Calculated properties

According to a mean-field microkinetic model on r2SCAN+rVV10//rev-vdW-DF2 (worse than guessing on published processes), thermal ALD of Ru on Ru(10-11) from Ru(C6H6)(chd), then O3, then H2 (doses: 10 Pa for 2 s then 100 Pa for 10 s then 100 Pa for 10 s, with 5 s purges, chd: 1,3-cyclohexadiene) (remark: this model missed its lab check; the model has no sink for the precursor's carbon, so any that stays limits growth; no sign that the precursor is stable; saturation is unsure, as dense layers rebuild the surface; the window has gaps; near this end, growth that counts as self-limited may still rise with the dose) has a maximum ALD window temperature in a 50–400 °C scan of 400 °C.